{"formula": "C₆H₄F₄Br₂As₂", "sg": "No. 2", "xc": "PET-MAD-S 1.6+D3(BJ) (machine-learned potential)", "incompressibility [GPa]": 6}